First-principles data

scalar-relativistic r2SCAN run on Cl + Te system (two neutral atoms in free space), lowest electronic state found, positive when Te carries the partial positive charge finished: permanent dipole moment (PDM) at R = 0.25 Å = 3.86 D, permanent dipole moment (PDM) at R = 0.3 Å = -0.45 D, permanent dipole moment (PDM) at R = 0.35 Å = 4.04 D, permanent dipole moment (PDM) at R = 0.4 Å = -3.14 D, permanent dipole moment (PDM) at R = 0.45 Å = -2.88 D, permanent dipole moment (PDM) at R = 0.5 Å = -3.32 D
ωB97X-D3(BJ) run on gaseous Zn(C2H5)Cl finished: dipole moment μ = 2.61 D
ωB97X-D3(BJ) run on gaseous Mo(CH3O)F5 finished: dipole moment μ = 4.69 D
ωB97M-V without VV10//ωB97X-D3(BJ) run on gaseous IrOBr3, name: tribromooxoiridium finished: μ = 0.09 D